formula & space group & case & theory & formation energy [eV/atom] & experiment \\
\hline
ThZn2SiN4 & I-42m & - & HSE06 & -0.88 & - \\
Mg3LuRbSe5 & R3m & - & r²SCAN+rVV10 & -1.65 & - \\
MnMo7 & Im-3m & - & r2SCAN & 0.05 & - \\
MoCdBr6 & C2 & - & r²SCAN+rVV10 & -0.79 & - \\
OsV2 & I4/mmm & - & PBE & -0.35 & - \\
CrLiO2 & I4_1/amd & - & r2SCAN & -2.39 & - \\
Fe2Co2Ge & R-3m & - & r2SCAN & -0.13 & - \\
CoPd3 & P63/mmc & - & r2SCAN & 0.03 & - \\
TiO2 & Pmmn & NSP calculation & r2SCAN & -3.25 & TiO2 (phase not stated): formation enthalpy = -939.7 kJ/mol (298.15 K) \\
KInSnS4 & P2/m & - & r²SCAN+rVV10 & -0.88 & - \\
NiMgLa & Pnma & - & PBE & -0.26 & - \\
W6Fe7 & R-3m & - & r2SCAN & 0.13 & - \\
NaV2HSe2 & P4/mmm & - & r²SCAN+rVV10 & -0.90 & - \\
CsMo3Se3 & P63/m & - & HSE06 & -0.85 & - \\
AlTiSc2Ge & P4mm & - & PBE & -0.57 & - \\
rock-salt SrSe & Fm-3m & - & r²SCAN+rVV10 & -2.39 & formation enthalpy = -385.8 kJ/mol (298 K) \\
Mn3CoS4 & Pm & - & r2SCAN & -0.95 & - \\
Li3HS & P63/mmc & - & PBE & -0.93 & - \\
CsGe2 & P6_3/mmc & - & r2SCAN & -0.14 & - \\
ZnRbSb2 & P4/nmm & - & r²SCAN+rVV10 & -0.32 & - \\
MgNi3 & Pm-3m & - & r2SCAN & -0.02 & - \\
IrOF4 & C2/c & - & HSE06+D3 & -1.13 & - \\
ZrIrSn & F-43m & - & r2SCAN & -0.82 & - \\
Zn2BaP2 & I4/mmm & - & r2SCAN & -0.82 & - \\